[r²SCAN+U] Cs1 Fe1 O4 Ti1 (space group Cm, #8): density ρ = 3.43 g/cm3, energy relative to the most stable decomposition products = 23 meV per atom
[PBE] Ga3 Ir3 Mo1 Ti2 (space group P6_3/mmc, #194), NSP calculation: shear elastic modulus = 36 GPa, E-modulus = 102 GPa